DFT results

When the aqueous cleavage of the Si-N bond of SiF3-NHSiH3 (a cluster model of silicon nitride) by H3PO4 (4 further explicit waters, etchant at 1 mol/L, associative path) is calculated with ωB97M-V/C-PCM//B3LYP-D4 (remark: this method missed its lab check), the ΔG(separated reactants → adduct Int4) at 25 °C is -26.4 kJ/mol, the relative free energy ΔG of the Si–N bond-breaking transition state TS5 at 25 °C (separated reactants taken as zero) is 18.0 kJ/mol and the product-complex free energy at 25 °C, referenced to the free reactants is -42.9 kJ/mol.

When the aqueous cleavage of the Si-N bond of Si(NH2)2(OH)-N(SiH3)2 (a cluster model of silicon nitride) by HF with HCl (3 further explicit waters, etchant at 1 mol/L, its parts already together, associative path) is calculated with ωB97M-V/C-PCM//B3LYP-D4 (remark: this method missed its lab check), the ΔG(separated reactants → adduct Int4) at 25 °C is -75.0 kJ/mol, the free energy ΔG at 25 °C of transition state 5 (transfer of hydrogen) relative to the free reactants is -48.8 kJ/mol, the relative free energy ΔG of the adduct IM5 at 25 °C (separated reactants taken as zero) is -109.9 kJ/mol, the Gibbs energy ΔG of transition state 6 (silicon–nitrogen bond cleavage) at 25 °C referenced to the reactants at infinite separation is -95.8 kJ/mol and the product-complex free energy at 25 °C, referenced to the free reactants is -147.3 kJ/mol.

We ran LC-ωPBE-D3(BJ)/SMD//B3LYP-D4 on Si–N bond cleavage in Si(NH2)2(OH)-NHSiH3 (silicon nitride cluster model) via acid hydrolysis with aqueous H3O⁺ (4 extra explicit H2O, [etchant] = 1 M, associative pathway) (remark: this method missed its lab check) and found that its ΔG(separated reactants → adduct Int4) at 25 °C is -38.9 kJ/mol, its relative Gibbs free energy of TS5 (3 H transfers, 25 °C, separated reactants = 0) is -13.2 kJ/mol, its relative free energy ΔG of the adduct IM5 at 25 °C (separated reactants taken as zero) is -82.1 kJ/mol, its Gibbs energy ΔG of transition state 6 (silicon–nitrogen bond cleavage) at 25 °C referenced to the reactants at infinite separation is -54.4 kJ/mol and its product-complex free energy at 25 °C, referenced to the free reactants is -111.9 kJ/mol.

When the aqueous cleavage of the Si-N bond of Si(SiH3)2(NH2)-NHSiH3 (a cluster model of silicon-rich nitride) by water (helped by H3PO4) (3 extra explicit H2O, [etchant] = 1 M, associative pathway) is calculated with r2SCAN-D4/SMD//B3LYP-D4 (remark: this method missed its lab check), the ΔG(separated reactants → adduct Int4) at 25 °C is -11.9 kJ/mol, the relative free energy ΔG of the Si–O bond-breaking transition state TS5 at 25 °C (separated reactants taken as zero) is 12.6 kJ/mol, the relative free energy ΔG of the adduct IM5 at 25 °C (separated reactants taken as zero) is -14.6 kJ/mol and the product-complex free energy at 25 °C, referenced to the free reactants is -38.2 kJ/mol.

We ran PBE0-D3(BJ)/SMD//B3LYP-D4 on the Si–N bond-breaking reaction between HF2⁻ and a cluster mimicking silicon nitride (SiF3-NHSiF3) under aqueous conditions (3 extra explicit H2O, [etchant] = 1 M, associative pathway) (remark: this method missed its lab check; a structure keeps a stray imaginary mode) and found that its ΔG(separated reactants → adduct Int4) at 25 °C is -40.5 kJ/mol.